First-principles data

crystal	case	theory	remark	C_Q (e²qQ/h) of ¹⁷O [MHz]
amorphous InGaZnO4 of low density (5.24 g/cm³)	O atom (bonded to 3 In; to 4 In without the defect; 3.54 Å from the defect) at interstitial H (charge +1; as a hydroxyl; nearest metals In at 2.8 Å, Zn at 2.9 Å, In at 3.0 Å, Zn at 3.0 Å and In at 3.1 Å)	LAK on r2SCAN geometries	such values missed their lab check; a learned potential made the glass; includes a lasting rearrangement of the glass	4.17